First-principles data

HSE06-D3(BJ)//r2SCAN+rVV10 predicts that an inhibitor layer of 1,3-diisopropylimidazol-2-ylidene (bound by IiPr + H* → C9H17N2*) on a-SiO₂ slab with 4.1 surface OH per nm² (1.45 nm² of surface per supercell) (remark: r2SCAN+rVV10 missed its lab check on layers' densities and losses; one more molecule would fit; one patch of a glass that a learned potential made; the slab has a lower form) has an incremental reaction energy per molecule from 0 to 0.7 molecules per nm² of -2.54 eV and an incremental reaction energy per molecule from 0.7 to 1.4 molecules per nm² of -1.74 eV. r2SCAN meta-GGA gives an O atom (bonded to 2 In and 1 Ga; 2.66 Å from the defect) at interstitial H (charge +1; as a hydroxyl; nearest metals In at 2.5 Å, Zn at 2.6 Å, Zn at 2.8 Å, Ga at 2.9 Å and Zn at 3.2 Å) in a-InGaZnO₄ at a low density of 5.53 g/cm³ (remark: such values missed their lab check; a learned potential made the glass) an oxygen-17 quadrupolar coupling C_Q of 4.75 MHz and an electric-field-gradient (EFG) asymmetry η of 0.60.